Relaxed structures from a DFT study of the reaction Ti(N(CH3)2)2Cl2* → Ti(N(CH3)2)2Cl* + Cl* on Al-terminated γ-TiAl(110) precovered with 3.7 N(CH3)2 per nm²

They can include metastable forms and reference structures, such as a clean host or a free molecule. Learned potentials proposed many of the starting structures, and made any amorphous part.

A slab (Al48C10H30N5Ti36), relaxed in rev-vdW-DF2 with the first 48 atoms held:
129
Lattice="12.1905 0 0 -4.0635 11.2331 0 0 0 27.5" pbc="T T F"
Al 0 1.404 6
Al 4.064 1.404 6
Al 8.127 1.404 6
Al 0 4.212 6
Al 4.064 4.212 6
Al 8.127 4.212 6
Al 0 7.021 6
Al 4.064 7.021 6
Al 8.127 7.021 6
Al 0 9.829 6
Al 4.064 9.829 6
Al 8.127 9.829 6
Ti 2.032 0 7.404
Ti 6.095 0 7.404
Ti 10.159 0 7.404
Ti 2.032 2.808 7.404
Ti 6.095 2.808 7.404
Ti 10.159 2.808 7.404
Ti -2.032 5.617 7.404
Ti 2.032 5.617 7.404
Ti 6.095 5.617 7.404
Ti -2.032 8.425 7.404
Ti 2.032 8.425 7.404
Ti 6.095 8.425 7.404
Al 0 1.404 8.808
Al 4.064 1.404 8.808
Al 8.127 1.404 8.808
Al 0 4.212 8.808
Al 4.064 4.212 8.808
Al 8.127 4.212 8.808
Al 0 7.021 8.808
Al 4.064 7.021 8.808
Al 8.127 7.021 8.808
Al 0 9.829 8.808
Al 4.064 9.829 8.808
Al 8.127 9.829 8.808
Ti 2.032 0 10.212
Ti 6.095 0 10.212
Ti 10.159 0 10.212
Ti 2.032 2.808 10.212
Ti 6.095 2.808 10.212
Ti 10.159 2.808 10.212
Ti -2.032 5.617 10.212
Ti 2.032 5.617 10.212
Ti 6.095 5.617 10.212
Ti -2.032 8.425 10.212
Ti 2.032 8.425 10.212
Ti 6.095 8.425 10.212
Al -0.013 1.43 11.597
Al 4.065 1.372 11.637
Al 8.139 1.403 11.621
Al 0.012 4.208 11.613
Al 8.118 4.221 11.632
Al -0.02 7.023 11.632
Al 4.06 7.047 11.644
Al 8.149 7.001 11.618
Al 4.083 9.796 11.637
Al 8.124 9.821 11.593
Al -0.025 9.858 11.635
Al 4.067 4.216 11.651
Ti 2.093 2.79 13.043
Ti 6.079 2.795 13.032
Ti 10.138 2.836 13.02
Ti -2 5.613 13.042
Ti 2.034 5.625 13.039
Ti 1.894 8.434 12.989
Ti 6.227 8.427 12.985
Ti -2.191 11.215 12.988
Ti 2.151 11.205 12.981
Ti 6.116 11.227 13.037
Ti 6.053 5.641 13.053
Ti -2.041 8.45 13.084
Al -0.009 1.459 14.286
Al 0.049 4.169 14.296
Al 8.089 4.222 14.348
Al 8.169 6.99 14.34
Al 4.039 1.387 14.406
Al 8.14 1.41 14.355
Al 4.007 7.029 14.426
Al -0.036 9.86 14.45
Al 4.126 9.829 14.461
Al 0.064 7.004 14.635
Al 4.067 4.214 14.678
Al 8.063 9.854 14.735
N 4.078 0.05 15.899
N 4.045 8.4 15.887
H 6.189 0.048 16.167
H 6.141 8.202 16.155
H 1.94 8.526 16.218
H -2.092 11.166 16.199
H 11.25 0.786 16.547
N 4.245 4.176 16.528
H 6.122 5.136 16.549
N -0.082 6.765 16.46
H 1.426 5.315 16.611
N 7.926 10.036 16.581
H -1.558 8.231 16.656
C 2.891 0.032 16.787
C 5.275 0.172 16.763
C 5.236 8.317 16.76
C 2.87 8.403 16.786
H 2.414 3.201 16.905
H 8.444 8.047 17.053
H 5.307 1.165 17.246
C 5.431 4.617 17.231
C 0.625 5.763 17.217
C 11.558 0.003 17.261
C -1.041 7.474 17.264
H 2.818 7.45 17.34
H 2.838 0.951 17.389
C 3.288 3.597 17.445
H 5.145 7.457 17.443
H 5.329 9.235 17.365
C 8.231 9.007 17.548
H 2.963 9.221 17.521
H -1.108 10.408 17.479
H -0.044 4.945 17.568
H 1.185 10.636 17.554
H 5.98 3.765 17.689
H -1.814 6.798 17.688
H 0.163 0.426 17.913
H 6.617 11.044 17.915
H 3.737 2.77 18.035
H 5.177 5.311 18.06
H 1.092 6.196 18.128
H -0.556 7.987 18.126
H 2.93 4.342 18.187
H -3.08 9.266 18.174
H 7.387 8.845 18.251
